r²SCAN+rVV10 gives a Cl atom (bonded to 3 W of the surface; one of 2 alike) of reacted TiCl4 (split into Cl2Ti (on W) and 2 × Cl (on W)) on clean W(110) surface (coverage 0.88 per nm²) (remark: other products may be lower) a closest Cl–W contact distance to the surface of 2.49 angstrom, a distance from Cl to the farthest surface W atom bonded to it of 2.61 angstrom and a height above the topmost non-hydrogen atom of the adsorbate-free surface of 1.9 angstrom.